At the r²SCAN+rVV10 level, the 151Eu Mössbauer effect in Eu3Ga2As4 in C2/c, No. 15 shows an average isomer shift relative to EuF3 of -10.4 mm/s.